Relaxed structures from a DFT study of W on Si's site at the Si core of the Frank partial of vacancy type in SiC (P63mc)

They can include metastable forms and reference structures, such as a clean host or a free molecule. Learned potentials proposed many of the starting structures, and made any amorphous part.

The defect in the dipole's cell (C360Si359W, charge +1, net moment 1 μB), relaxed in r2SCAN:
720
Lattice="15.9459 -19.0004 0.0069 16.0182 19.0004 0.1043 0 0 12.3107" pbc="T T T"
Si 19.471 -8.433 0.048
C 14.189 -6.491 0.049
C 21.252 -8.988 0.053
Si 24.795 -8.026 0.068
C 19.475 -6.544 0.069
C 24.793 -6.143 0.069
Si 15.973 -5.932 0.065
Si 21.227 -5.864 0.07
C 16.019 -4.061 0.1
C 21.239 -3.993 0.086
C 10.703 -3.71 0.066
Si 17.779 -3.441 0.103
Si 12.541 -3.337 0.1
C 17.855 -1.567 0.138
Si 21.266 -0.918 0.094
C 8.989 2.869 0.118
C 19.485 3.418 0.144
Si 21.248 3.971 0.134
Si 16.026 4.06 0.146
C 10.689 5.612 0.115
Si 7.121 5.752 0.066
C 21.28 5.831 0.106
C 16.009 5.933 0.12
Si 12.457 6.382 0.117
Si 17.769 6.571 0.111
C 7.129 7.663 0.065
C 12.466 8.263 0.096
C 17.769 8.462 0.089
Si 10.659 8.692 0.087
Si 15.992 9.081 0.09
C 10.66 10.58 0.069
C 12.683 -1.511 0.182
Si 10.973 -0.868 0.231
Si 16.114 -0.935 0.152
C 16.112 0.931 0.182
C 21.205 0.903 0.229
Si 14.377 1.553 0.201
Si 19.488 1.552 0.187
C 14.289 3.413 0.158
Si 10.732 3.752 0.152
C 11.039 0.921 0.29
Si 9.219 1.027 0.397
Si 6.359 0.23 1.224
C 4.498 -0.357 1.347
C 7.996 -3.321 1.407
C 2.632 -2.902 1.447
Si 4.461 -2.307 1.42
Si 0.81 0.328 1.43
C 25.496 0.428 1.441
C 16.798 -16.748 1.473
C 18.626 -14.196 1.521
C 13.251 -14.026 1.505
Si 15.047 -13.479 1.516
Si 20.413 -13.514 1.548
C 15.047 -11.565 1.544
C 9.73 -11.114 1.521
Si 13.288 -10.825 1.537
C 7.944 -8.397 1.503
Si 11.511 -8.152 1.539
C 6.164 -5.68 1.478
Si 7.968 -5.228 1.463
C 30.918 -0.299 1.547
Si 27.341 0.578 1.514
C 6.354 2.288 1.48
Si 2.677 2.882 1.471
C 20.405 -11.583 1.574
Si 18.611 -10.994 1.562
C 18.597 -9.093 1.58
C 13.264 -8.934 1.555
C 23.923 -8.734 1.602
Si 16.827 -8.457 1.576
Si 22.118 -8.294 1.596
C 16.837 -6.568 1.601
C 22.117 -6.416 1.609
C 11.514 -6.27 1.556
Si 18.6 -5.939 1.611
Si 13.333 -5.834 1.59
Si 23.861 -5.677 1.603
C 18.634 -4.065 1.637
C 13.389 -3.985 1.635
C 23.833 -3.817 1.603
Si 15.171 -3.419 1.645
Si 20.378 -3.41 1.637
Si 9.813 -3.012 1.608
Si 25.481 -2.882 1.603
C 29.118 -2.922 1.575
W 23.977 -0.784 1.568
C 27.42 2.546 1.574
Si 29.231 3.05 1.583
Si 8.04 3.313 1.631
Si 23.886 3.761 1.584
C 8.032 5.225 1.617
C 23.937 5.611 1.599
Si 25.757 5.988 1.606
Si 9.778 6.105 1.645
Si 20.417 6.497 1.64
C 9.797 7.992 1.628
Si 7.982 8.383 1.606
C 15.122 8.428 1.633
C 20.42 8.38 1.621
Si 23.995 8.714 1.611
Si 13.328 8.95 1.63
Si 18.657 9.074 1.624
C 13.317 10.853 1.609
C 18.643 10.973 1.607
Si 11.51 11.314 1.604
Si 22.202 11.41 1.603
Si 16.86 11.634 1.605
C 11.494 13.24 1.593
C 16.844 13.556 1.586
Si 13.224 14.099 1.586
Si 18.642 14.172 1.579
Si 14.987 16.761 1.561
C 15.265 -1.554 1.69
C 20.471 -1.548 1.671
Si 13.538 -0.915 1.718
Si 18.703 -0.94 1.682
C 18.679 0.924 1.732
Si 16.941 1.563 1.722
C 11.677 3.325 1.702
C 22.108 3.3 1.671
C 16.891 3.439 1.688
Si 13.406 3.995 1.692
Si 18.636 4.055 1.681
C 13.37 5.847 1.66
C 18.641 5.928 1.653
Si 15.124 6.541 1.655
C 9.945 -1.179 1.799
C 13.56 0.928 1.751
Si 22.12 1.446 1.772
Si 11.821 1.51 1.804
C 8.761 -0.068 2.046
C 7.282 -0.56 2.612
Si 7.18 -2.512 2.901
Si 3.576 0.307 2.92
C 14.068 -16.683 3.014
Si 15.896 -16.09 3.02
Si 12.392 -13.299 3.049
Si 8.845 -7.855 3.041
C 8.829 -5.956 3.02
Si 5.313 -4.951 3.009
C 5.346 -3.006 2.969
C 1.731 -0.323 2.96
Si 24.639 1.216 2.996
C 3.596 2.24 3.002
Si 5.411 2.911 3.028
C 15.925 -14.167 3.05
Si 17.723 -13.551 3.064
C 17.722 -11.633 3.094
C 12.384 -11.389 3.072
Si 15.946 -10.967 3.088
Si 21.267 -10.88 3.121
Si 10.637 -10.576 3.062
C 15.935 -9.073 3.109
C 21.252 -8.988 3.128
C 10.598 -8.685 3.071
Si 14.176 -8.368 3.101
Si 19.47 -8.434 3.126
Si 24.796 -8.027 3.138
C 14.19 -6.491 3.126
C 19.474 -6.546 3.147
C 24.795 -6.144 3.134
Si 15.974 -5.932 3.144
Si 10.656 -5.575 3.095
Si 26.515 -5.242 3.132
C 10.703 -3.71 3.143
C 26.481 -3.283 3.126
Si 28.18 -2.314 3.11
C 28.127 -0.252 3.074
Si 30.01 0.366 3.093
C 24.71 3.046 3.102
Si 26.577 3.32 3.121
C 5.389 4.876 3.08
C 26.606 5.234 3.143
Si 7.121 5.752 3.143
Si 23.079 6.313 3.142
C 7.129 7.662 3.142
C 23.079 8.188 3.148
C 10.66 10.579 3.143
C 21.305 10.839 3.144
C 15.975 10.984 3.148
Si 14.177 11.559 3.144
Si 19.54 11.583 3.142
C 14.15 13.501 3.126
C 19.529 13.504 3.122
Si 15.934 14.19 3.122
C 15.911 16.12 3.102
Si 17.737 16.752 3.089
Si 21.225 -5.867 3.154
C 16.02 -4.061 3.178
C 21.233 -4 3.174
Si 17.78 -3.441 3.183
Si 12.54 -3.337 3.178
Si 22.961 -3.324 3.163
C 17.857 -1.567 3.22
Si 16.116 -0.936 3.231
C 8.989 2.869 3.196
C 14.29 3.413 3.235
C 19.495 3.415 3.22
Si 10.732 3.751 3.229
Si 21.257 3.963 3.212
Si 16.028 4.059 3.224
C 10.689 5.612 3.192
C 21.283 5.826 3.175
C 16.01 5.932 3.197
Si 12.456 6.382 3.194
Si 17.77 6.57 3.189
C 12.467 8.263 3.173
C 17.769 8.462 3.167
Si 10.659 8.692 3.164
Si 21.324 8.948 3.155
Si 15.992 9.081 3.167
C 12.682 -1.511 3.259
C 23.069 -1.447 3.251
Si 10.973 -0.868 3.309
Si 21.285 -0.921 3.251
C 16.116 0.93 3.262
C 21.286 0.907 3.332
Si 19.533 1.55 3.273
Si 14.38 1.552 3.279
C 11.038 0.92 3.368
Si 9.218 1.027 3.474
Si 6.359 0.23 4.301
C 4.498 -0.357 4.425
Si 7.968 -5.228 4.541
C 7.996 -3.321 4.485
C 2.632 -2.902 4.526
Si 4.46 -2.307 4.498
Si 0.81 0.327 4.512
C 25.347 0.414 4.53
C 16.798 -16.75 4.553
C 18.626 -14.197 4.599
C 13.242 -14.038 4.583
Si 15.042 -13.486 4.593
Si 20.413 -13.514 4.626
C 15.045 -11.569 4.621
C 9.733 -11.108 4.598
Si 18.61 -10.994 4.64
Si 13.288 -10.825 4.616
C 13.264 -8.934 4.632
C 7.944 -8.395 4.58
Si 11.511 -8.152 4.617
C 11.514 -6.27 4.634
C 6.163 -5.68 4.555
C 30.919 -0.302 4.632
Si 27.256 0.523 4.605
C 6.353 2.288 4.558
Si 2.677 2.881 4.55
Si 14.986 16.758 4.64
C 20.405 -11.583 4.651
C 18.597 -9.094 4.658
C 23.925 -8.736 4.677
Si 16.827 -8.458 4.655
Si 22.116 -8.303 4.674
C 16.837 -6.569 4.68
C 22.114 -6.434 4.687
Si 18.6 -5.94 4.69
Si 13.332 -5.835 4.668
Si 23.861 -5.713 4.683
C 18.631 -4.067 4.717
C 13.389 -3.985 4.712
C 23.841 -3.892 4.684
Si 15.17 -3.42 4.722
Si 20.374 -3.411 4.723
Si 9.812 -3.012 4.686
Si 25.493 -2.976 4.682
C 29.117 -2.926 4.652
Si 24.227 -1.108 4.69
C 27.387 2.515 4.655
Si 29.21 3.03 4.662
Si 8.039 3.313 4.709
Si 23.883 3.784 4.669
C 8.032 5.225 4.695
C 23.941 5.628 4.67
C 13.371 5.846 4.737
C 18.643 5.927 4.729
Si 25.76 5.996 4.686
Si 9.778 6.104 4.723
Si 15.124 6.54 4.732
Si 20.419 6.496 4.714
C 9.798 7.99 4.705
Si 7.984 8.381 4.682
C 15.123 8.427 4.71
C 20.421 8.38 4.696
Si 23.996 8.715 4.688
Si 13.329 8.948 4.708
Si 18.658 9.073 4.701
C 13.318 10.851 4.686
C 18.643 10.972 4.684
Si 11.51 11.311 4.678
Si 22.202 11.41 4.68
Si 16.86 11.633 4.683
C 11.493 13.235 4.664
C 16.843 13.556 4.664
Si 13.223 14.095 4.662
Si 18.642 14.172 4.656
C 15.264 -1.555 4.767
C 20.448 -1.55 4.774
Si 13.537 -0.915 4.795
Si 18.698 -0.939 4.77
C 13.56 0.928 4.827
C 18.694 0.926 4.807
Si 16.951 1.564 4.796
C 11.677 3.325 4.78
C 22.101 3.341 4.757
C 16.895 3.439 4.764
Si 13.406 3.994 4.769
Si 18.64 4.053 4.758
C 9.944 -1.179 4.877
Si 11.821 1.51 4.881
Si 22.183 1.497 4.919
C 8.76 -0.068 5.123
C 7.281 -0.561 5.69
C 5.346 -3.006 6.047
Si 7.179 -2.513 5.979
C 1.73 -0.324 6.039
Si 3.576 0.306 5.998
Si 24.507 1.263 5.965
C 14.055 -16.691 6.092
Si 15.888 -16.095 6.097
C 15.921 -14.171 6.128
Si 17.721 -13.554 6.142
Si 12.39 -13.3 6.127
Si 10.639 -10.574 6.14
C 10.599 -8.684 6.149
Si 8.845 -7.855 6.119
C 8.829 -5.956 6.097
Si 5.313 -4.951 6.087
C 3.595 2.239 6.08
Si 5.411 2.91 6.106
C 17.72 -11.635 6.172
C 12.386 -11.388 6.15
Si 15.945 -10.97 6.166
Si 21.267 -10.882 6.199
C 15.934 -9.075 6.186
C 21.252 -8.993 6.207
Si 14.175 -8.369 6.179
Si 19.471 -8.435 6.204
Si 24.8 -8.037 6.219
C 14.189 -6.491 6.204
C 19.476 -6.546 6.225
C 24.801 -6.165 6.217
Si 15.973 -5.932 6.222
Si 21.23 -5.868 6.229
Si 10.656 -5.575 6.172
Si 26.523 -5.262 6.217
C 21.244 -4 6.248
C 10.703 -3.71 6.221
Si 22.982 -3.322 6.223
C 26.495 -3.329 6.213
Si 28.172 -2.331 6.19
C 23.141 -1.424 6.219
C 28.097 -0.272 6.151
Si 29.989 0.357 6.17
C 24.708 3.081 6.187
Si 26.559 3.321 6.202
C 5.389 4.876 6.158
C 26.608 5.24 6.22
Si 7.121 5.752 6.221
Si 23.078 6.32 6.22
C 7.13 7.661 6.22
C 23.08 8.193 6.225
C 17.77 8.462 6.244
Si 10.662 8.688 6.241
Si 21.324 8.949 6.232
Si 15.993 9.08 6.245
C 10.665 10.573 6.221
C 21.304 10.839 6.221
C 15.975 10.983 6.225
Si 14.176 11.556 6.222
Si 19.54 11.583 6.219
C 14.148 13.499 6.205
C 19.529 13.503 6.199
Si 15.933 14.189 6.2
C 15.909 16.118 6.181
Si 17.735 16.751 6.167
C 16.018 -4.062 6.256
Si 17.777 -3.441 6.261
Si 12.539 -3.338 6.255
C 17.848 -1.567 6.299
C 12.681 -1.512 6.336
Si 16.111 -0.935 6.309
Si 21.34 -0.918 6.303
C 16.116 0.93 6.334
C 8.989 2.869 6.273
C 14.291 3.413 6.312
C 19.493 3.418 6.3
Si 10.731 3.751 6.306
Si 21.25 3.981 6.292
Si 16.028 4.059 6.3
C 10.69 5.611 6.269
C 21.28 5.84 6.256
C 16.011 5.932 6.273
Si 12.458 6.38 6.272
Si 17.771 6.57 6.265
C 12.469 8.26 6.251
Si 10.972 -0.868 6.386
C 11.037 0.92 6.445
C 21.278 0.912 6.423
Si 19.535 1.549 6.356
Si 14.38 1.553 6.354
Si 9.218 1.027 6.551
Si 6.359 0.23 7.379
C 4.499 -0.358 7.503
C 25.268 0.449 7.545
C 16.793 -16.752 7.63
C 6.163 -5.68 7.633
Si 7.968 -5.228 7.619
C 7.996 -3.321 7.562
C 2.632 -2.903 7.603
Si 4.46 -2.307 7.575
Si 0.804 0.325 7.588
C 6.354 2.288 7.635
Si 2.674 2.88 7.627
C 18.624 -14.198 7.677
C 13.239 -14.041 7.66
Si 15.039 -13.488 7.671
Si 20.412 -13.515 7.704
C 15.044 -11.571 7.699
C 20.404 -11.585 7.73
C 9.733 -11.106 7.676
Si 18.61 -10.996 7.718
Si 13.288 -10.825 7.693
C 18.597 -9.095 7.736
C 13.264 -8.934 7.71
Si 16.827 -8.458 7.732
C 7.944 -8.395 7.658
Si 11.511 -8.152 7.695
C 11.514 -6.27 7.712
Si 13.332 -5.835 7.745
C 29.115 -2.931 7.733
Si 24.221 -1.108 7.708
C 30.908 -0.306 7.708
Si 27.203 0.528 7.661
C 27.375 2.515 7.73
Si 29.2 3.025 7.739
Si 23.881 3.794 7.743
C 23.938 5.637 7.75
C 11.497 13.221 7.749
C 16.842 13.555 7.742
Si 13.222 14.091 7.742
Si 18.641 14.172 7.734
Si 14.981 16.756 7.718
C 23.926 -8.741 7.757
Si 22.118 -8.305 7.751
C 16.838 -6.569 7.757
C 22.116 -6.436 7.764
Si 18.601 -5.94 7.766
Si 23.864 -5.714 7.757
C 18.634 -4.066 7.792
C 13.387 -3.985 7.79
C 23.842 -3.894 7.756
Si 15.168 -3.42 7.799
Si 20.38 -3.409 7.791
Si 9.812 -3.012 7.763
Si 25.495 -2.976 7.753
C 15.258 -1.555 7.844
C 20.467 -1.549 7.824
Si 18.707 -0.94 7.835
Si 8.04 3.312 7.787
C 16.892 3.439 7.842
C 22.094 3.352 7.836
Si 13.406 3.994 7.846
Si 18.637 4.055 7.835
C 8.032 5.225 7.773
C 13.372 5.846 7.815
C 18.642 5.929 7.807
Si 25.759 5.998 7.762
Si 9.779 6.103 7.801
Si 15.125 6.539 7.809
Si 20.417 6.503 7.794
C 9.8 7.989 7.783
Si 7.984 8.379 7.761
C 15.124 8.426 7.788
C 20.42 8.384 7.776
Si 23.996 8.715 7.767
Si 13.331 8.946 7.786
Si 18.657 9.075 7.779
C 13.321 10.847 7.765
C 18.643 10.973 7.762
Si 11.513 11.304 7.759
Si 22.202 11.41 7.758
Si 16.86 11.633 7.761
Si 13.534 -0.914 7.872
C 13.558 0.928 7.902
C 18.682 0.925 7.88
Si 16.945 1.563 7.871
C 11.676 3.326 7.857
C 9.944 -1.179 7.955
Si 11.82 1.51 7.957
Si 22.159 1.508 8.009
C 8.76 -0.068 8.201
C 7.282 -0.561 8.768
Si 24.472 1.271 9.016
C 5.346 -3.006 9.125
Si 7.18 -2.513 9.057
C 1.731 -0.324 9.114
Si 3.576 0.306 9.075
C 14.051 -16.692 9.168
Si 15.886 -16.096 9.174
C 15.92 -14.172 9.206
Si 17.72 -13.554 9.219
Si 12.388 -13.301 9.203
C 17.72 -11.635 9.249
C 12.385 -11.389 9.228
Si 15.944 -10.97 9.243
Si 10.638 -10.575 9.218
C 10.598 -8.684 9.228
Si 8.845 -7.856 9.197
C 8.829 -5.956 9.175
Si 5.313 -4.951 9.164
C 23.13 -1.423 9.241
C 28.065 -0.27 9.22
Si 29.976 0.358 9.242
C 3.595 2.239 9.157
Si 5.411 2.91 9.183
C 5.389 4.876 9.236
Si 17.735 16.75 9.244
Si 21.267 -10.882 9.277
C 15.934 -9.075 9.264
C 21.252 -8.992 9.285
Si 14.175 -8.369 9.256
Si 19.471 -8.435 9.28
Si 24.799 -8.036 9.298
C 14.189 -6.491 9.282
C 19.476 -6.546 9.302
C 24.8 -6.163 9.298
Si 15.973 -5.932 9.298
Si 21.229 -5.869 9.304
Si 10.656 -5.575 9.25
Si 26.522 -5.262 9.294
C 16.017 -4.062 9.332
C 21.243 -4.001 9.321
C 10.703 -3.71 9.299
Si 17.776 -3.441 9.334
Si 12.54 -3.337 9.333
Si 22.979 -3.32 9.285
C 26.493 -3.331 9.288
Si 28.164 -2.329 9.266
C 24.703 3.084 9.262
Si 26.552 3.32 9.276
C 26.606 5.239 9.297
C 10.69 5.611 9.348
Si 7.121 5.752 9.299
C 21.278 5.843 9.336
Si 23.078 6.317 9.301
Si 12.458 6.38 9.35
Si 17.77 6.571 9.343
C 7.13 7.661 9.298
C 23.08 8.192 9.305
C 12.469 8.26 9.329
C 17.77 8.462 9.322
Si 10.662 8.689 9.32
Si 21.324 8.949 9.312
Si 15.992 9.08 9.323
C 10.665 10.574 9.302
C 21.305 10.839 9.3
C 15.975 10.983 9.304
Si 14.176 11.557 9.301
Si 19.54 11.583 9.298
C 14.148 13.499 9.285
C 19.529 13.503 9.277
Si 15.933 14.189 9.278
C 15.909 16.118 9.258
C 17.845 -1.568 9.364
C 12.681 -1.511 9.414
Si 16.109 -0.935 9.381
Si 21.33 -0.921 9.359
C 16.109 0.93 9.409
Si 19.511 1.55 9.429
Si 14.375 1.553 9.431
C 8.989 2.869 9.351
C 14.289 3.413 9.39
C 19.488 3.419 9.378
Si 10.732 3.751 9.384
Si 21.245 3.986 9.366
Si 16.026 4.06 9.378
C 16.01 5.932 9.352
Si 10.972 -0.868 9.464
C 11.038 0.921 9.523
C 21.243 0.906 9.493
Si 9.218 1.027 9.629
Si 6.359 0.23 10.457
C 7.996 -3.321 10.64
C 4.498 -0.357 10.58
C 25.25 0.451 10.612
C 16.796 -16.751 10.705
C 13.239 -14.041 10.738
Si 15.039 -13.488 10.749
C 7.944 -8.396 10.737
C 6.164 -5.68 10.711
Si 7.968 -5.228 10.696
C 2.632 -2.903 10.68
Si 4.461 -2.307 10.653
Si 24.216 -1.104 10.718
Si 0.807 0.326 10.661
Si 27.197 0.536 10.74
C 6.354 2.288 10.713
Si 2.676 2.881 10.704
C 18.625 -14.197 10.754
Si 20.413 -13.515 10.781
C 15.044 -11.571 10.777
C 20.405 -11.583 10.808
C 9.732 -11.11 10.753
Si 18.61 -10.994 10.795
Si 13.287 -10.825 10.771
C 18.597 -9.094 10.813
C 13.264 -8.934 10.788
C 23.925 -8.736 10.837
Si 16.827 -8.458 10.809
Si 22.117 -8.302 10.828
Si 11.511 -8.152 10.773
C 16.837 -6.569 10.834
C 22.114 -6.432 10.842
C 11.514 -6.27 10.79
Si 18.6 -5.941 10.842
Si 13.332 -5.834 10.823
Si 23.86 -5.708 10.833
C 23.839 -3.885 10.829
Si 9.813 -3.012 10.841
Si 25.49 -2.969 10.821
C 29.113 -2.924 10.81
C 30.914 -0.303 10.776
C 27.374 2.513 10.806
Si 29.201 3.026 10.816
Si 23.881 3.775 10.822
C 23.938 5.622 10.834
Si 25.759 5.992 10.84
Si 7.984 8.382 10.84
Si 23.996 8.714 10.845
C 13.317 10.852 10.843
C 18.643 10.973 10.84
Si 11.509 11.312 10.841
Si 22.202 11.41 10.836
Si 16.86 11.633 10.838
C 11.491 13.237 10.835
C 16.843 13.556 10.82
Si 13.221 14.097 10.821
Si 18.642 14.172 10.812
Si 14.983 16.758 10.794
C 18.629 -4.069 10.868
C 13.389 -3.985 10.868
Si 15.17 -3.419 10.877
Si 20.372 -3.414 10.86
C 15.264 -1.554 10.922
C 20.438 -1.556 10.876
Si 18.688 -0.939 10.902
Si 16.931 1.564 10.947
Si 8.04 3.312 10.864
C 11.677 3.326 10.935
C 22.091 3.346 10.908
C 16.888 3.44 10.92
Si 13.406 3.994 10.925
Si 18.634 4.057 10.912
C 8.032 5.225 10.851
C 13.371 5.847 10.893
C 18.641 5.929 10.886
Si 9.778 6.104 10.878
Si 15.124 6.54 10.887
Si 20.416 6.5 10.875
C 9.798 7.991 10.861
C 15.123 8.427 10.866
C 20.42 8.382 10.855
Si 13.329 8.949 10.863
Si 18.657 9.074 10.857
C 9.945 -1.179 11.033
Si 13.537 -0.914 10.951
C 13.56 0.928 10.982
C 18.661 0.925 10.953
Si 11.821 1.51 11.036
Si 22.112 1.504 11.053
C 8.761 -0.068 11.279
C 7.282 -0.56 11.845
Si 7.18 -2.512 12.134
Si 24.423 1.234 12.088
C 14.064 -16.684 12.243
Si 15.894 -16.091 12.25
Si 5.313 -4.951 12.242
C 5.346 -3.006 12.202
C 23.068 -1.424 12.209
C 1.731 -0.323 12.191
Si 3.576 0.307 12.152
C 3.595 2.24 12.234
C 15.924 -14.168 12.283
Si 17.722 -13.552 12.296
Si 12.388 -13.301 12.281
C 17.721 -11.634 12.327
C 12.384 -11.39 12.305
Si 15.946 -10.968 12.32
Si 10.637 -10.577 12.296
C 15.934 -9.073 12.341
C 10.598 -8.686 12.305
Si 14.175 -8.368 12.334
Si 8.845 -7.855 12.275
C 8.829 -5.956 12.253
Si 10.656 -5.575 12.328
Si 28.175 -2.309 12.345
C 28.111 -0.253 12.288
Si 30.002 0.366 12.311
Si 5.411 2.911 12.26
C 5.389 4.876 12.313
C 15.91 16.12 12.335
Si 17.736 16.752 12.321
Si 21.267 -10.879 12.355
Si 26.512 -5.24 12.379
Si 22.969 -3.313 12.353
C 26.476 -3.275 12.377
C 24.709 3.043 12.355
Si 26.56 3.31 12.355
C 26.604 5.23 12.375
Si 23.079 6.31 12.38
C 23.08 8.186 12.383
Si 21.324 8.948 12.39
C 21.305 10.838 12.378
C 15.975 10.984 12.381
Si 14.176 11.559 12.378
Si 19.54 11.583 12.375
C 14.15 13.502 12.361
C 19.529 13.503 12.355
Si 15.934 14.19 12.355
